Crystal	System	Method	Remark	Core-level C 1s binding-energy shift (relative to C bonded to H, 2 C and Mg in gaseous Mg(EtCp)2, 1.42, 1.42 and 2.32 Å from its heavy neighbours) [eV]
SiO2(101) (α-cristobalite, single SiOH: 4.9 nm⁻²)	C atom (bonded to H, 2 C and Mg; one of 8 alike) of intact adsorbed Mg(EtCp)2, surface coverage 0.61 nm⁻²	PBEsol ΔSCF on r²SCAN+rVV10 geometries	not checked against measurements	-0.96